Zr₆Rh₇Ga₁₆ (Fm3̄m), (331) slab | DFT (PBEsol) | surface energy per unit area: 1.67 J/m2
SmCu₆In₆ (Immm), (011) slab | r2SCAN meta-GGA | surface energy per unit area: 1.04 J/m2
Mg17Zn9RuO27 (R3m), (11-20) surface | r2SCAN meta-GGA | surface energy per unit area: 2.15 J/m2
RbGe₃NbO₉ (P6̄c2), (101̄1) slab | r2SCAN meta-GGA (remark: may be polar) | surface energy per unit area: 1.11 J/m2
NiGa₂O₄ (Imma), (001) slab | r2SCAN meta-GGA (remark: may be polar) | surface energy per unit area: 1.84 J/m2
Zr₂Be₁₇ (R3̄m), (101̄4) slab | r2SCAN+rVV10 | surface energy per unit area: 3.01 J/m2
BaSrZrSnO₆ (F4̄3m), (110) slab | r2SCAN meta-GGA | surface energy per unit area: 1.39 J/m2
La₄AuTe₃ (Pm3̄m), (100) slab | r2SCAN+rVV10 | surface energy per unit area: 0.63 J/m2
YAlO₃ (Pnma), (100) slab | r2SCAN meta-GGA | surface energy per unit area: 1.68 J/m2
low-temperature Mn₄Al₁₁, (101̄) slab | r2SCAN meta-GGA | surface energy per unit area: 1.41 J/m2
Ti₂GaSi₃ (Amm2), (102) slab | r2SCAN meta-GGA | surface energy per unit area: 1.77 J/m2
Rb2SbBr5 (Pnma), (100) surface | r2SCAN+rVV10 | surface energy per unit area: 0.18 J/m2
ordered Zr₀.₅Ti₀.₅Zn (P4/mmm), (212) slab | r2SCAN meta-GGA (remark: perhaps lowered by a distortion) | surface energy per unit area: 2.00 J/m2
ScGeO (P4/nmm), (201) slab | r2SCAN meta-GGA | surface energy per unit area: 0.97 J/m2
SiBr₂Cl₂ (P2₁/c), (111̄) slab | r2SCAN+rVV10 | surface energy per unit area: 0.09 J/m2
TaW5 (Cmmm), (001) surface | r2SCAN meta-GGA | surface energy per unit area: 3.43 J/m2
KCuSn₃ (I4mm), (001) slab | r2SCAN meta-GGA | surface energy per unit area: 0.44 J/m2
Ti₃W₁₃ (Pm3̄m), (111) slab | r2SCAN meta-GGA | surface energy per unit area: 3.56 J/m2
Ti₆Si₂B (P6̄2m), (202̄1) slab | DFT (PBEsol) | surface energy per unit area: 2.52 J/m2
scheelite-type BaMoO₄ (I4₁/a), (114) slab | r2SCAN+U+rVV10 | surface energy per unit area: 0.67 J/m2
Ti₇Ta₈SnC₁₆ (P1̄), (301) slab | r2SCAN meta-GGA | surface energy per unit area: 1.60 J/m2
Mg₆Se₅S (C2/m), (131) slab | r2SCAN meta-GGA | surface energy per unit area: 0.40 J/m2
Cu₁₆GaB₁₅Se₃₂ (I4̄), (110) slab | r2SCAN meta-GGA | surface energy per unit area: 0.29 J/m2
Ba₃Y₂O₆ (I4/mmm), (100) slab | r2SCAN meta-GGA | surface energy per unit area: 0.76 J/m2
Hf₅Sn₂ (R3̄m), (0001) slab | r2SCAN meta-GGA | surface energy per unit area: 1.42 J/m2
Pd3Pt2 (I4/mmm), (103) surface | r2SCAN meta-GGA | surface energy per unit area: 1.74 J/m2
Nb2Fe3Al (P63/mmc), (20-21) surface | r2SCAN meta-GGA | surface energy per unit area: 2.57 J/m2
TmTi₂Pd₉ (P4/mmm), (001) slab | r2SCAN meta-GGA | surface energy per unit area: 1.82 J/m2
Mg₆Ni (P1̄), (122) slab, spin polarisation off | r2SCAN meta-GGA | surface energy per unit area: 0.84 J/m2
CsTmZnTe₃ (Cmcm), (130) slab | r2SCAN+rVV10 (remark: perhaps lowered by a distortion) | surface energy per unit area: 0.36 J/m2
PdAu (R-3m), (0001) surface | RPBE | surface energy per unit area: 0.89 J/m2
Zr₂Nb₂Rh (I4/mmm), (001) slab | r2SCAN meta-GGA | surface energy per unit area: 1.83 J/m2